First-principles data

Al1 Ga1 Lu2 O6 [R3]
functional: PBE+D3(BJ)
remark: doubtful: it includes the strain energy of another functional's geometry
ΔE_mix vs. R3c LuAlO3 and R3c LuGaO3: 9.209 meV atom⁻¹